Computed values

Compound	Symmetry	Method	Result
C14H8F12FeP2	C2/c	r²SCAN+rVV10	V_zz(Fe) 11.1 ×10²¹ V/m²; (V_xx − V_yy)/V_zz at the Fe site 0.29; V_zz(P) -14.1 ×10²¹ V/m²; (V_xx − V_yy)/V_zz at the P site 0.27
Pb2AsI	R-3m	r²SCAN+rVV10	V_zz(I) 14.9 ×10²¹ V/m²; (V_xx − V_yy)/V_zz at the I site 0.00; magnitude of the I quadrupole coupling constant 247 MHz; highest I NQR frequency 74.2 MHz
PdGe13Si17P	P1	r2SCAN meta-GGA	V_zz(P) -6.69 ×10²¹ V/m²; (V_xx − V_yy)/V_zz at the P site 0.07
Na2Tm2US6	C2/m	r2SCAN meta-GGA	V_zz(Na) -0.185 ×10²¹ V/m²; (V_xx − V_yy)/V_zz at the Na site 0.22; magnitude of the Na quadrupole coupling constant 0.465 MHz; highest Na NQR frequency 0.234 MHz
YTiB4	P6/mmm	r2SCAN meta-GGA	V_zz(Y) -2.22 ×10²¹ V/m²; (V_xx − V_yy)/V_zz at the Y site 0.00; V_zz(Ti) 1.25 ×10²¹ V/m²; (V_xx − V_yy)/V_zz at the Ti site 0.00; magnitude of the Ti quadrupole coupling constant 7.47 MHz; highest Ti NQR frequency 1.60 MHz
Pt2ZnIn2	Immm	r2SCAN meta-GGA	V_zz(Zn) 12.2 ×10²¹ V/m²; (V_xx − V_yy)/V_zz at the Zn site 0.71; magnitude of the Zn quadrupole coupling constant 36.1 MHz; highest Zn NQR frequency 10.0 MHz; V_zz(In) -6.78 ×10²¹ V/m²; (V_xx − V_yy)/V_zz at the In site 0.41
hexagonal Mn5Si3	P63/mcm	r2SCAN meta-GGA	V_zz(Si) 3.44 ×10²¹ V/m²; (V_xx − V_yy)/V_zz at the Si site 0.86
Tl3Ba2USe6	C2/m	r²SCAN+rVV10	V_zz(Ba) 5.56 ×10²¹ V/m²; (V_xx − V_yy)/V_zz at the Ba site 0.36; magnitude of the Ba quadrupole coupling constant 31.7 MHz; highest Ba NQR frequency 16.2 MHz
CaMg11Al	C2/m	r2SCAN meta-GGA	V_zz(Ca) 0.67 ×10²¹ V/m²; (V_xx − V_yy)/V_zz at the Ca site 0.58; magnitude of the Ca quadrupole coupling constant 0.662 MHz; highest Ca NQR frequency 0.137 MHz; V_zz(Al) -0.87 ×10²¹ V/m²; (V_xx − V_yy)/V_zz at the Al site 0.22
CaNi4Si2	P42/mnm	r2SCAN meta-GGA	V_zz(Ca) -1.07 ×10²¹ V/m²; (V_xx − V_yy)/V_zz at the Ca site 0.01; magnitude of the Ca quadrupole coupling constant 1.05 MHz; highest Ca NQR frequency 0.225 MHz; V_zz(Ni) -1.37 ×10²¹ V/m²; (V_xx − V_yy)/V_zz at the Ni site 0.93
CdGaON	Pca21	r2SCAN meta-GGA	V_zz(O) 3.24 ×10²¹ V/m²; (V_xx − V_yy)/V_zz at the O site 0.37; magnitude of the O quadrupole coupling constant 2.00 MHz; highest O NQR frequency 0.585 MHz; V_zz(N) -0.24 ×10²¹ V/m²; (V_xx − V_yy)/V_zz at the N site 0.63
MgCuIn2	P4mm	r2SCAN meta-GGA	V_zz(Mg) 0.64 ×10²¹ V/m²; (V_xx − V_yy)/V_zz at the Mg site 0.00; magnitude of the Mg quadrupole coupling constant 3.07 MHz; highest Mg NQR frequency 0.921 MHz; V_zz(Cu) 0.04 ×10²¹ V/m²; (V_xx − V_yy)/V_zz at the Cu site 0.00
Li2Ca3MgSi2N6	C2/m	r2SCAN meta-GGA	V_zz(Li) 0.132 ×10²¹ V/m²; (V_xx − V_yy)/V_zz at the Li site 0.83; magnitude of the Li quadrupole coupling constant 0.128 MHz; highest Li NQR frequency 0.071 MHz; V_zz(Mg) 4.28 ×10²¹ V/m²; (V_xx − V_yy)/V_zz at the Mg site 0.13
Y3Pd2In4	P-6	r2SCAN meta-GGA	V_zz(Y) 1.65 ×10²¹ V/m²; (V_xx − V_yy)/V_zz at the Y site 0.85
Ni2CuZn6	P-3m1	r2SCAN meta-GGA	V_zz(Ni) -0.45 ×10²¹ V/m²; (V_xx − V_yy)/V_zz at the Ni site 0.00; magnitude of the Ni quadrupole coupling constant 1.78 MHz; highest Ni NQR frequency 0.889 MHz; V_zz(Cu) 0.27 ×10²¹ V/m²; (V_xx − V_yy)/V_zz at the Cu site 0.00
FeGaRuO6	P-31c	r²SCAN+U	V_zz(Fe) -0.22 ×10²¹ V/m²; (V_xx − V_yy)/V_zz at the Fe site 0.00; V_zz(Ga) 0.92 ×10²¹ V/m²; (V_xx − V_yy)/V_zz at the Ga site 0.00; magnitude of the Ga quadrupole coupling constant 3.80 MHz; highest Ga NQR frequency 1.90 MHz
La4PdGa12	Im-3m	r2SCAN meta-GGA	V_zz(La) 6.43 ×10²¹ V/m²; (V_xx − V_yy)/V_zz at the La site 0.00; magnitude of the La quadrupole coupling constant 32.0 MHz; highest La NQR frequency 6.86 MHz; V_zz(Pd) 0.00 ×10²¹ V/m²
TlY(AsO4)2	I-4m2	r2SCAN meta-GGA	V_zz(Tl) -4.09 ×10²¹ V/m²; (V_xx − V_yy)/V_zz at the Tl site 0.00; V_zz(Y) -2.00 ×10²¹ V/m²; (V_xx − V_yy)/V_zz at the Y site 0.00
Zr3Al	Pmmn	r2SCAN meta-GGA	V_zz(Al) 0.71 ×10²¹ V/m²; (V_xx − V_yy)/V_zz at the Al site 0.06; magnitude of the Al quadrupole coupling constant 2.52 MHz; highest Al NQR frequency 0.754 MHz
HfV2O6	C2/m	r²SCAN+U	V_zz(Hf) 26.5 ×10²¹ V/m²; (V_xx − V_yy)/V_zz at the Hf site 0.66; magnitude of the Hf quadrupole coupling constant 2159 MHz; highest Hf NQR frequency 442 MHz; V_zz(V) 8.50 ×10²¹ V/m²; (V_xx − V_yy)/V_zz at the V site 0.02
La8IrGe2	C2/m	r2SCAN meta-GGA	V_zz(Ge) -4.43 ×10²¹ V/m²; (V_xx − V_yy)/V_zz at the Ge site 0.40; magnitude of the Ge quadrupole coupling constant 21.0 MHz; highest Ge NQR frequency 3.45 MHz
C5H10ClNO	P212121	r²SCAN+rVV10	V_zz(O) 12.7 ×10²¹ V/m²; (V_xx − V_yy)/V_zz at the O site 0.12; magnitude of the O quadrupole coupling constant 7.87 MHz; highest O NQR frequency 2.36 MHz; V_zz(N) -5.75 ×10²¹ V/m²; (V_xx − V_yy)/V_zz at the N site 0.06
ordered Sr0.125Ca0.875	Fm-3m	r2SCAN meta-GGA	V_zz(Sr) 0.00 ×10²¹ V/m²
Pt12In3Ge	P4/mmm	r2SCAN meta-GGA	V_zz(Ge) -1.02 ×10²¹ V/m²; (V_xx − V_yy)/V_zz at the Ge site 0.00; magnitude of the Ge quadrupole coupling constant 4.86 MHz; highest Ge NQR frequency 0.810 MHz
Sr3MgBr8	C222	r²SCAN+rVV10	V_zz(Mg) -0.32 ×10²¹ V/m²; (V_xx − V_yy)/V_zz at the Mg site 0.06; magnitude of the Mg quadrupole coupling constant 1.55 MHz; highest Mg NQR frequency 0.466 MHz
Zr2RhGe	Pmc21	r2SCAN meta-GGA	V_zz(Rh) 5.56 ×10²¹ V/m²; (V_xx − V_yy)/V_zz at the Rh site 0.56; V_zz(Ge) 1.94 ×10²¹ V/m²; (V_xx − V_yy)/V_zz at the Ge site 0.45; magnitude of the Ge quadrupole coupling constant 9.21 MHz; highest Ge NQR frequency 1.51 MHz
AgBSe2	Cm	r²SCAN+rVV10	V_zz(Ag) 15.1 ×10²¹ V/m²; (V_xx − V_yy)/V_zz at the Ag site 0.19; V_zz(B) 2.16 ×10²¹ V/m²; (V_xx − V_yy)/V_zz at the B site 0.11; magnitude of the B quadrupole coupling constant 2.12 MHz; highest B NQR frequency 1.06 MHz
BaCdOTe	P63mc	r²SCAN+rVV10	V_zz(O) 6.92 ×10²¹ V/m²; (V_xx − V_yy)/V_zz at the O site 0.00; magnitude of the O quadrupole coupling constant 4.28 MHz; highest O NQR frequency 1.29 MHz; V_zz(Te) -6.94 ×10²¹ V/m²; (V_xx − V_yy)/V_zz at the Te site 0.00
LaPd4B	P6/mmm	r2SCAN meta-GGA	V_zz(B) -0.51 ×10²¹ V/m²; (V_xx − V_yy)/V_zz at the B site 0.00; magnitude of the B quadrupole coupling constant 0.501 MHz; highest B NQR frequency 0.251 MHz
SiSe2 (silicon diselenide)	I-42d	r²SCAN+rVV10	V_zz(Si) 0.74 ×10²¹ V/m²; (V_xx − V_yy)/V_zz at the Si site 0.00; V_zz(Se) -33.4 ×10²¹ V/m²; (V_xx − V_yy)/V_zz at the Se site 0.63
YMg16Al12	I-43m	r2SCAN meta-GGA	V_zz(Y) 0.00 ×10²¹ V/m²; V_zz(Al) -1.09 ×10²¹ V/m²; (V_xx − V_yy)/V_zz at the Al site 0.12; magnitude of the Al quadrupole coupling constant 3.85 MHz; highest Al NQR frequency 1.15 MHz
Mn2GeS4	Fd-3m	r2SCAN meta-GGA	V_zz(Mn) 2.29 ×10²¹ V/m²; (V_xx − V_yy)/V_zz at the Mn site 0.12; magnitude of the Mn quadrupole coupling constant 18.2 MHz; highest Mn NQR frequency 5.46 MHz; V_zz(Ge) -0.07 ×10²¹ V/m²; (V_xx − V_yy)/V_zz at the Ge site 0.48